DFT results

- Cu₂Rh (space group P3̄m1): rSCAN formation energy from the elements 0.04 eV per atom
- Ag₂GeOTe₂ (space group Cmc2₁): DFT-PBEsol (remark: without LO-TO splitting) highest Γ-point phonon frequency 729 1/cm